Calculated properties

Within GGA-PBEsol, tetragonal CSiO₄ (I4₁md) (remark: without LO-TO splitting) is found to have a highest zone-center phonon of 2430 cm-1. half-Heusler TaFeSb (F-43m) was studied in GGA-PBEsol (remark: without LO-TO splitting), where its highest zone-center phonon equals 281 cm-1. Within PET-OMat-S (machine-learned potential), TaNbC2 (P-6m2) (remark: without LO-TO splitting) is found to have a highest zone-center phonon of 651 cm-1. Within CHGNet 0.3.0 (machine-learned potential), monoclinic Ge₂STe (Pm) (+3% shear strain between [001] and [010]) (remark: without LO-TO splitting) is found to have a highest zone-center phonon of 206 cm-1.